We ran r2SCAN on Ti10FeCo [I4/mmm] and found that its density is 5.207 g/cm³, its mean distance to the nearest neighbour is 2.709 Å, its lattice constant a is 4.176 Å, its lattice constant c is 21.70 Å and its mean distance from the Ti site to its first shell of neighbours is 2.943 Å. We ran PBEsol on BaAgAsS4 [I-4] (remark: doubtful: it relaxed to a cell whose proportions differ from the given one's by over 8%) and found that its calculated band gap is 1.37 eV.